Simulation summary

In2PAs [P-4m2], +2% uniaxial strain along [001]
functional: DFT (LDA)
remark: without LO-TO splitting
maximum zone-center phonon frequency (no LO-TO splitting): 303 cm⁻¹

FeBrCl, sheet, on the lattice of CuBrCl
functional: DFT-PBEsol
remark: without LO-TO splitting
maximum zone-center phonon frequency (no LO-TO splitting): 280 cm⁻¹

NiNa₂O₂ [Immm], ε_[100] = +2%, uniaxial
functional: DFT-r2SCAN
remark: without LO-TO splitting
maximum zone-center phonon frequency (no LO-TO splitting): 607 cm⁻¹

TaCaO₃ [I4/mcm]
functional: SevenNet-l3i5 (machine-learned potential)
remark: without LO-TO splitting
maximum zone-center phonon frequency (no LO-TO splitting): 698 cm⁻¹